First-principles data

the reaction Ru(CH2CHCH2)2(cod)* + O* → Ru(CH2CHCH2)(cod)* + CH2CHCH2O* on Ru(0001), cod: 1,5-cyclooctadiene by harmonic transition-state theory on r2SCAN+rVV10//rev-vdW-DF2 (remark: the same calculation in rev-vdW-DF2 missed its lab check on barriers; only an estimate, as no saddle converged) -> log10 of the forward rate constant in s⁻¹ (200 °C, per site at unit coverages) -1.9, log10 of the forward rate constant in s⁻¹ (300 °C, per site at unit coverages) 0.6, log10 of the forward rate constant in s⁻¹ (400 °C, per site at unit coverages) 2.4, log10 of the backward rate constant in s⁻¹ (300 °C, per site at unit coverages) -15.1